Q: What does ωB97M-V/SMD//B3LYP-D4 give for the aqueous PAA + HF oxidation of the Si–Ge bond of SiH2(OH)–GeH3, a SiGe cluster model (3 more explicit waters, c(etchant) = 1 mol/L, etchant preassembled, oxidation in multiple steps) (remark: this method missed its lab check; the change with temperature is unreliable; ωB97M-V's barriers for Ge and SiGe are far above those from measured etch rates)?
A: The free energy of activation ΔG_act (80 °C, max. rise from reactants or any prior minimum) is 91.5 kJ/mol and the common logarithm of the transition-state theory (TST) rate per bond per second with 1 molar pre-associated etchant at 80 °C is -0.7.

Task: estimate the ωB97M-V/SMD//B3LYP-D4 result for the aqueous cleavage of the Si-N bond of Si(NHSiH3)2(NH2)-NHSiH3 (a cluster model of silicon nitride) by H2F3⁻ (3 further explicit waters, etchant at 1 mol/L, associative path) (remark: this method missed its lab check; the change with temperature is unreliable; probably overstates the barrier, as another protonated group would leave first; ωB97M-V's Si-N barriers are far below those from measured etch rates).
Answer: free energy of activation ΔG_act (80 °C, max. rise from reactants or any prior minimum) 39.6 kJ/mol and log10 of the Eyring rate constant per bond (s⁻¹) at 80 °C and 1 M etchant 7.0

Q: What does ωB97M-V/SMD//B3LYP-D4 give for the reaction in water in which HF and H3O⁺ jointly split the Nb–N bond of a NbO(OH)2-NHNbO(OH)2 cluster mimicking an oxidized niobium nitride surface (1 M pre-complexed etchant, +3 explicit H2O, new metal-ligand bond forms first) (remark: this method missed its lab check; the change with temperature is unreliable; the metal has fewer neighbors than in many solids, so may react far more easily than its film; the metal may hold too few waters; ωB97M-V's barriers on metals are below measured ones; forms with a further bridge, which can be much lower, were left out)?
A: The free energy of activation ΔG_act (80 °C, max. rise from reactants or any prior minimum) is 28.8 kJ/mol and the common logarithm of the transition-state theory (TST) rate per bond per second with 1 molar pre-associated etchant at 80 °C is 8.6.

Task: estimate the ωB97M-V/SMD//B3LYP-D4 result for F⁻-mediated hydrolysis of the Si–O linkage in the SiO2 model compound Si(OSiH3)3-OH under aqueous conditions (1 M etchant, 3 more waters treated explicitly, associative channel) (remark: this method missed its lab check; the change with temperature is unreliable).
Answer: free energy of activation ΔG_act (80 °C, max. rise from reactants or any prior minimum) 85.9 kJ/mol and log10 of the Eyring rate constant per bond (s⁻¹) at 80 °C and 1 M etchant 0.2

Q: What does ωB97M-V/SMD//B3LYP-D4 give for the H2F3⁻-induced splitting of the Si–N bond of the water-solvated silicon nitride cluster Si(NHSiH3)2(NH2)-NH2 (1 M etchant, 3 more waters treated explicitly, associative channel) (remark: this method missed its lab check; the change with temperature is unreliable; another path, with a much lower barrier, may be taken instead; a deeper minimum may come first, from which it would be higher; ωB97M-V's Si-N barriers are far below those from measured etch rates)?
A: The free energy of activation ΔG_act (80 °C, max. rise from reactants or any prior minimum) is 20.6 kJ/mol and the log10 of the Eyring rate constant per bond (s⁻¹) at 80 °C and 1 M etchant is 9.8.

Task: estimate the ωB97M-V/SMD//B3LYP-D4 result for the joint HF–H3PO4 attack on the Si-O bond of Si(OH)F2-OH in water (with 3 extra water molecules treated explicitly, 1 mol L⁻¹ preassembled etchant, via an associative pathway) (remark: this method missed its lab check; the change with temperature is unreliable).
Answer: free energy of activation ΔG_act (80 °C, max. rise from reactants or any prior minimum) 43.7 kJ/mol, common logarithm of the transition-state theory (TST) rate per bond per second with 1 molar pre-associated etchant at 80 °C 6.4, free energy of activation ΔG_act (160 °C, max. rise from reactants or any prior minimum) 59.9 kJ/mol and common logarithm of the transition-state theory (TST) rate per bond per second with 1 molar pre-associated etchant at 160 °C 5.7

Task: estimate the ωB97M-V/SMD//B3LYP-D4 result for the aqueous cleavage of the Si-O bond of Si(OSiH3)F2-OSiH3 (a cluster model of SiO2) by water (6 further explicit waters, in pure water, associative path) (remark: this method missed its lab check; the change with temperature is unreliable).
Answer: free energy of activation ΔG_act (80 °C, max. rise from reactants or any prior minimum) 54.3 kJ/mol, log10(k_Eyring/s⁻¹) per bond at 80 °C in pure water 4.8, free energy of activation ΔG_act (160 °C, max. rise from reactants or any prior minimum) 70.2 kJ/mol and log10(k_Eyring/s⁻¹) per bond at 160 °C in pure water 4.5

Task: estimate the ωB97M-V/SMD//B3LYP-D4 result for the aqueous cleavage of the Si-O bond of Si(OH)3-OGe(OH)3 (a cluster model of SiGe's oxide) by F⁻ with NH4⁺ (with 3 extra water molecules treated explicitly, 1 mol L⁻¹ preassembled etchant, via an associative pathway) (remark: this method missed its lab check; the change with temperature is unreliable).
Answer: free energy of activation ΔG_act (80 °C, max. rise from reactants or any prior minimum) 53.3 kJ/mol and common logarithm of the transition-state theory (TST) rate per bond per second with 1 molar pre-associated etchant at 80 °C 5.0

Task: estimate the ωB97M-V/SMD//B3LYP-D4 result for aqueous Si–N hydrolysis of the Si(OH)3-NHSiH3 cluster model of SiN_x with water as the attacking species (1 M etchant, no further explicit water, direct path not via an adduct) (remark: this method missed its lab check; the change with temperature is unreliable; ωB97M-V's Si-N barriers are far below those from measured etch rates).
Answer: free energy of activation ΔG_act (80 °C, max. rise from reactants or any prior minimum) 128.2 kJ/mol, log10(k_Eyring/s⁻¹) per bond at 80 °C in pure water -6.1, free energy of activation ΔG_act (160 °C, max. rise from reactants or any prior minimum) 135.1 kJ/mol and log10(k_Eyring/s⁻¹) per bond at 160 °C in pure water -3.3

Q: What does ωB97M-V/SMD//B3LYP-D4 give for the aqueous PAA + HF oxidation of the Ge–Si bond of GeH3–SiH3, a SiGe cluster model (one-step oxidation mechanism, with 3 additional explicit waters, etchant as a preformed complex at 1 M) (remark: this method missed its lab check; the change with temperature is unreliable; ωB97M-V's barriers for Ge and SiGe are far above those from measured etch rates)?
A: The free energy of activation ΔG_act (80 °C, max. rise from reactants or any prior minimum) is 129.8 kJ/mol and the common logarithm of the transition-state theory (TST) rate per bond per second with 1 molar pre-associated etchant at 80 °C is -6.3.

Task: estimate the ωB97M-V/SMD//B3LYP-D4 result for the Sn(OH)3–OIn(OH)2(H2O) cluster model of an oxide of In, Ga, Zn or Sn (cf. IGZO, ITO) with its Sn–O bond cleaved by OH⁻ in aqueous solution (hydrolysis reaction, 3 additional explicit waters, etchant concentration 1 mol/L) (remark: this method missed its lab check; the change with temperature is unreliable; the metal has fewer neighbors than in many solids, so may react far more easily than its film; the metal may hold too few waters; ωB97M-V's barriers on metals are below measured ones; forms with a further bridge, which can be much lower, were left out).
Answer: free energy of activation ΔG_act (80 °C, max. rise from reactants or any prior minimum) 52.8 kJ/mol and log10 of the Eyring rate constant per bond (s⁻¹) at 80 °C and 1 M etchant 5.1

Task: estimate the ωB97M-V/SMD//B3LYP-D4 result for Si-H bond cleavage in SiH(GeH3)F-H (SiGe cluster model) by aqueous OH⁻ (1 M etchant, 3 more waters treated explicitly, associative channel) (remark: this method missed its lab check; the change with temperature is unreliable; rough, as its top isn't a saddle).
Answer: free energy of activation ΔG_act (80 °C, max. rise from reactants or any prior minimum) 44.2 kJ/mol and log10 of the Eyring rate constant per bond (s⁻¹) at 80 °C and 1 M etchant 6.3

Task: estimate the ωB97M-V/SMD//B3LYP-D4 result for the splitting of the silicon–chlorine bond of Si(SiH3)3–Cl (a cluster mimicking silicon etched with a halogen) by OH⁻ in water (explicit solvation by 2 extra waters, 1 molar etchant, direct channel, not via an adduct) (remark: this method missed its lab check; the change with temperature is unreliable; rough, as its top isn't a saddle).
Answer: free energy of activation ΔG_act (80 °C, max. rise from reactants or any prior minimum) 41.9 kJ/mol and log10 of the Eyring rate constant per bond (s⁻¹) at 80 °C and 1 M etchant 6.7

Task: estimate the ωB97M-V/SMD//B3LYP-D4 result for the aqueous cleavage of the Al-O bond of Al(OH)F(H2O)-OAl(OH)2(H2O) (a cluster model of Al2O3) by HCl (3 further explicit waters, etchant at 1 mol/L, its parts already together, a path on which the metal first binds the new group) (remark: this method missed its lab check; the change with temperature is unreliable; the metal has fewer neighbors than in many solids, so may react far more easily than its film; the metal may hold too few waters; ωB97M-V's barriers on metals are below measured ones; forms with a further bridge, which can be much lower, were left out).
Answer: free energy of activation ΔG_act (80 °C, max. rise from reactants or any prior minimum) 62.5 kJ/mol and common logarithm of the transition-state theory (TST) rate per bond per second with 1 molar pre-associated etchant at 80 °C 3.6

Task: estimate the ωB97M-V/SMD//B3LYP-D4 result for the aqueous oxidation of the Si-Si bond of SiH(NH2)2-SiH3 (a cluster model of silicon-rich nitride) by HO2⁻ (stepwise oxidative pathway, 1 M etchant, 3 added explicit waters) (remark: this method missed its lab check; the change with temperature is unreliable; probably overstates the barrier, as another protonated group would leave first).
Answer: largest free energy barrier at 80 °C measured from the reactants or any preceding on- or off-pathway minimum 41.1 kJ/mol and log10 of the Eyring rate constant per bond (s⁻¹) at 80 °C and 1 M etchant 6.8

Task: estimate the ωB97M-V/SMD//B3LYP-D4 result for HF2⁻-mediated Si–O bond scission in the SiO2 model cluster Si(OSiH3)(OH)2-OSiH3 in water (1 M etchant, 6 more waters treated explicitly, associative channel) (remark: this method missed its lab check; the change with temperature is unreliable).
Answer: free energy of activation ΔG_act (80 °C, max. rise from reactants or any prior minimum) 55.7 kJ/mol and log10 of the Eyring rate constant per bond (s⁻¹) at 80 °C and 1 M etchant 4.6